compound	symmetry	system	method	remark	result
aqueous conversion of [Ce(NCS)(H2O)7]²⁺ (dodecahedral, doublet, ligand bound by 1 N) to [Ce(NCS)(H2O)6]²⁺ (capped trigonal prismatic, doublet, ligand bound by 1 N)	-	balanced by liquid water; ligand, in any protonation state: thiocyanate	PBE0-D3(BJ)/SMD//B3LYP-D4 with no outer waters	not checked against measurements	standard Gibbs energy change at 25 °C 6.5 kJ/mol
GeS$_2$ with an amorphous structure	-	reaction S-S + CH3OH → S-OCH3 + H-S of one molecule with one S-S bond, at one 2.05 Å bond picked as typical, with the attacked S bonded to 1 S and 1 Ge, and the leaving S to 1 S and 1 Ge at an angle of 93° to the bond, with the molecule beside it, before it reacts	r2SCAN+rVV10	a learned potential made the glass	Bader charge of the attacked S -0.31 e; Bader charge of the leaving S -0.35 e; Bader charge of the molecule's O -1.19 e; Bader charge of the transferred H 0.62 e
wurtzite-phase Al$_{0.75}$Y$_{0.25}$N (0001) layer between two grounded Ta-terminated TaC (111) contacts	-	8 cation planes thick, ordered alloy with zigzag chains of the rarer cation, rock-salt TaC strained to fit the film, abrupt single-domain model	TASK on r2SCAN+rVV10 geometries	the same calculation in r2SCAN+rVV10 missed its lab check; the electrode is strained by up to 6.2%; includes any change in the interface's bonding	change in the electron barrier on polarization switching (pointing away from the electrode minus toward it) -0.30 eV
reaction of HfCl$_3$I with HI to form HfCl$_2$I$_2$ and HCl in the gas phase	-	-	PW6B95-D3(BJ)//ωB97X-D3(BJ)	the same calculation in ωB97M-V missed its lab check on activation energies	activation enthalpy at 298 K (from separated reactants, singlet path) 31.6 kJ/mol
bare monoclinic HfO2(001)	-	ordered monolayer of the carboxylic acid C12H22O2 (R-COOH → RCOO* + H*, R = undec-10-enyl, H* on a surface anion), 2.53 molecules per nm², 2 per cell	optB88-vdW on rev-vdW-DF2 geometries	not checked against measurements; the surface may rebuild to a lower form; includes a rearrangement of the surface	reaction energy per molecule (from the uncoated surface and the gas, negative if favourable) -3.72 eV
one In adatom on Si(111):Cl (one Cl on each surface Si)	-	-	transition-state theory on PBEsol with r2SCAN+rVV10's prefactor	the same calculation in r2SCAN+rVV10 missed its lab check on barriers	rate per path of hopping in the easiest direction (25 °C) 7.2e+09 s⁻¹; rate per path of hopping in the easiest direction (100 °C) 2.1e+10 s⁻¹
indium zinc oxide (amorphous, 1 In per 5 Zn)	-	metal atom (of those within 4 Å) whose 1s level changes most at an O vacancy (charge +2)	r2SCAN ΔSCF	not checked against measurements; a learned potential made the glass; some sites aren't minima in HSE06; some sites include a lasting rearrangement of the glass	scatter (1σ) of the core-level Zn 2p binding-energy shift (over 24 sites where that is Zn) 0.31 eV
reaction Al(C2H5)2(Cp)* → Al(C$_2$H$_5$)$_2$* + (Cp)* on Al/Ni-terminated NiAl(110)	-	-	harmonic transition-state theory on r2SCAN+rVV10//rev-vdW-DF2	the same calculation in rev-vdW-DF2 missed its lab check on barriers; an adsorbate's ring lies on the surface, and has nearly left its metal; no saddle was found on the path	log10 of the forward rate constant in s⁻¹ (200 °C) 11.0; log10 of the forward rate constant in s⁻¹ (300 °C) 11.5; log10 of the forward rate constant in s⁻¹ (400 °C) 11.9
pristine hexagonal La$_2$O$_3$(0001)	-	top La atom (originally bonded to 6 O) carrying 3 Cl and 1 CO (the surface has 3 H on its O atoms), 1.20 nm² cell	r2SCAN+rVV10	a state may be metastable	Bader charge of the La atom 2.13 e; total Bader charge of the ligands -2.33 e; outward displacement of the La atom 0.42 Å; length of the La atom's shortest bond to the surface 2.33 Å; number of the La atom's remaining bonds to the surface 4
GaAl3P4	P-43m	interstitial Co, an ordered alloy	r²SCAN	-	Bader charge of the Co atom (defect charge +1) 0.26 e; Bader charge of the Co atom (defect charge 0) 0.07 e; Bader charge of the Co atom (defect charge -1) -0.19 e
FeAl	Pm-3m	in tension along [111], other stresses relaxed	r²SCAN	a lower, probably false magnetic state was set aside; run without spin, though a magnetic state lies lower at the highest stress	true tensile stress (at 15% tensile strain) 29.4 GPa
gallium zinc oxide (amorphous, 1 Ga per 5 Zn)	-	O atom (bonded to 1 Ga and 3 Zn; 3.66 Å from the defect) at interstitial H (charge -1; as a hydroxyl; nearest metals Zn at 2.5 Å, Zn at 2.5 Å, Zn at 2.6 Å, Zn at 2.6 Å and Zn at 2.9 Å)	r²SCAN	not checked against measurements; a learned potential made the glass; it may ionize in a larger cell; metals trap two of the electrons, and in HSE06 such forms are almost never as stable as charge +1; includes a lasting rearrangement of the glass; without the cell's charged background, about 0.2 eV higher per unit of positive charge; with the core hole its sign may differ	initial-state O 1s binding-energy shift (relative to its element's mean in the defect-free film) 0.36 eV; initial-state O 1s binding-energy shift (relative to the same atom without the defect) 0.00 eV
rupture of the In-N linkage in the InF$_2$(H$_2$O)-NHIn(OH)$_2$(H$_2$O) cluster (a model of InN) by H$_2$O$_2$ with its O-O bond intact, in water	-	3 further explicit waters, etchant at 1 mol/L, a path on which the metal first binds the new group	ωB97M-V/SMD//B3LYP-D4	this method missed its lab check; includes the metal's uptake of water; the metal may hold too few waters; forms with a further bridge, which can be much lower, were left out	electronic energy of the reactant complex relative to the separated reactants -130.9 kJ/mol; electronic energy of the first transition state relative to the separated reactants (In-O forms) -104.5 kJ/mol; electronic energy of the intermediate relative to the separated reactants (with the bond whole and a new group other than water on the metal) -120.4 kJ/mol; electronic energy of the second transition state relative to the separated reactants (In-N breaks and 2 H transfers) -52.8 kJ/mol; electronic energy of the product complex relative to the separated reactants -133.5 kJ/mol
4H-silicon carbide	-	substitutional Re impurity at the Si site, 4H polytype, charge 0, spin 1/2, on the hexagonal site of Si, about Cs symmetry, nucleus: C with 3 Si at 1.88 Å and 1 Re at 2.00 Å, 2.0 Å from the atom with the most spin, mean of 3 alike	r2SCAN on HSE06 geometries	a mean over unlike nuclei or directions	net spin on the atom (in its Voronoi cell) 0.022 electrons
an adlayer of SiH on Ir(100)	-	1.19 nm² cell	r2SCAN+rVV10//rev-vdW-DF2	-	mean formation energy per adsorbate (10.9 per nm², against SiH4(g) and H2(g)) -2.68 eV; mean formation energy per adsorbate (11.8 per nm², against SiH4(g) and H2(g)) -2.54 eV; mean formation energy per adsorbate (13.4 per nm², against SiH4(g) and H2(g)) -2.24 eV
reaction NH$_3$* + I* → NH$_2$* + HI* on Al-terminated D023-ZrAl$_3$(110)	-	-	rev-vdW-DF2	-	N-H distance in the transition state (breaking bond) 1.79 Å; H-I distance in the transition state (forming bond) 1.73 Å; magnitude of the transition state's imaginary frequency (rigid slab) 334 cm-1; net Bader charge on the adsorbate in the transition state -0.84 e; zero-point correction to the forward barrier -0.18 eV